Calculated properties

| Formula | Case | Functional | Remark | Result |
|---|---|---|---|---|
| α-cristobalite SiO2(101) with 4.9 single silanols per nm² | ordered monolayer of the silanetriol C12H28O3Si (O-H* + R-Si(OH)3 → O-Si(OH)2R* + H2O, R = dodecyl), 4.9 molecules per nm², 2 per cell | optB88-vdW on rev-vdW-DF2 geometries | not checked against measurements; the silanes aren't cross-linked | energy change per molecule on reaction of the gas with the uncoated surface (negative if energy is released) -2.11 eV |
| low-density amorphous InGaZnO4 (4.75 g/cm³) | O atom (bonded to 2 Ga and 1 Zn; 3.17 Å from the defect) at an O vacancy holding two H (charge +2; as one H on metal and a hydroxyl; the missing O was bonded to 1 In, 1 Ga and 1 Zn; nearest metals Ga at 1.8 Å, In at 2.1 Å, Zn at 2.6 Å, Ga at 3.1 Å and Zn at 3.8 Å) | HSE06 on r2SCAN geometries | such values missed their lab check; a learned potential made the glass | ¹⁷O quadrupole coupling constant (C_Q) 5.05 MHz |